CdI2, 2D form | r2SCAN | ionization energy 6.63 eV
ZrHfP2Cl2, sheet | LDA (remark: doubtful) | ionization energy 6.86 eV
O2W, 2D form | PBEsol | ionization energy 6.39 eV
Pt2SSe5Sn, 2D form, in-plane uniaxial ε = +1%, ⊥ shortest lattice translation | PBE (remark: doubtful) | ionization energy 5.57 eV
NiO8Cl2, sheet, +0.5% biaxial strain in its plane | PBEsol | ionization energy 7.70 eV
PdSeO3, sheet | WC | ionization energy 5.15 eV
MoS2, 2D form, uniaxial strain εxx = -1%, x ∥ shortest lattice vector | PBE+SOC | ionization energy 5.87 eV
Ge2SSe, sheet | r2SCAN | ionization energy 4.46 eV
BiSb3Te6, 2D form, under an in-plane biaxial strain of +0.5% | PBEsol+D3(BJ) | ionization energy 5.07 eV
Sb2Se3, sheet, -2% biaxial strain in its plane | PBE | ionization energy 5.14 eV
As2O3, 2D form | r2SCAN | ionization energy 6.47 eV
CdO2Pb, 2D form, under an in-plane biaxial strain of -2% | PBE+D3 (remark: doubtful) | ionization energy 3.99 eV